DFT results

[r2SCAN+rVV10] monoclinic Ca3Ga2As4 [C2/c]: ρ = 4.31 g/cc, energy relative to competing phases = 12 meV atom⁻¹, atomization energy per atom = 3.80 eV/atom
[DFT (r2SCAN)] hexagonal Mo3Re3BeSi2 [P-62m]: ρ = 12.46 g/cc, energy relative to competing phases = 88 meV atom⁻¹, atomization energy per atom = 6.09 eV/atom, density of states at the Fermi energy = 0.57 per eV per atom
[DFT (r2SCAN)] orthorhombic Ca2Cu2Ga [Immm]: ρ = 4.49 g/cc, energy relative to competing phases = -7 meV atom⁻¹, atomization energy per atom = 3.26 eV/atom, density of states at the Fermi energy = 0.42 per eV per atom
[r2SCAN+rVV10] rhombohedral Li2Si4O9 [R-3]: ρ = 2.18 g/cc, atomization energy per atom = 6.11 eV/atom